compound; symmetry; functional; remark; bulk modulus B_0 [GPa]
Ti2W2N3; I4/mmm; HSE06 hybrid DFT; -; 345
Sn3Si2Ge2C3; No. 8; MACE-MPA-0 (machine-learned potential); -; 82
Zn3Se2Te; P3m1; PET-OMat-S (machine-learned potential); -; 50
KCuCl2; No. 122; DFT (PBEsol); -; 24
InZn4Al2; No. 12; PET-OMAD-S (machine-learned potential); doubtful; 68
Mo3In; No. 223; DFT (PBEsol); -; 228
ordered ZrHf0.75Ti0.25Ge; No. 121; PET-MAD-S 1.6 (machine-learned potential); -; 108
BaZnGaSn2; I-4m2; DFT (PBEsol); -; 48
Hg3GeS4; P1; r²SCAN+D3(BJ); -; 43
LaCu2Ga3; No. 191; HISS; -; 93
YZnSi; No. 109; DFT (PBEsol); -; 96
Sr2PtZn; No. 38; DFT (PBEsol); -; 38